Simulation summary

Task: estimate the rev-vdW-DF2 result for MoO<sub>2</sub>(acetylacetonate)2 adsorbed on Mo(321) with an H precoverage of 7.8 nm⁻² (1.67 nm² cell, acac: acetylacetonate).
Answer: shortest bond from adsorbate Mo to surface Mo 2.67 Å, shortest bond from adsorbate O to surface Mo 1.99 Å, shortest bond from adsorbate C to surface Mo 2.23 Å, shortest bond from adsorbate H to surface Mo 2.02 Å, longest C-C bond length within the adsorbate 1.54 Å and longest Mo-O bond length within the adsorbate 2.14 Å

Q: What does rev-vdW-DF2 give for MoF5 adsorbed on Si-terminated Mo3Si(110) precovered with 3.0 N(CH3)2 per nm² (1.35 nm² cell) (remark: the layer rearranges into a higher form than its reference, and a lower one may exist)?
A: The shortest bond from adsorbate Mo to surface Mo is 2.66 Å, the shortest bond from adsorbate Mo to surface Si is 2.66 Å, the shortest bond from adsorbate F to surface Si is 1.82 Å, the shortest bond from adsorbate F to surface Mo is 2.24 Å and the longest Mo-F bond length within the adsorbate is 2.13 Å.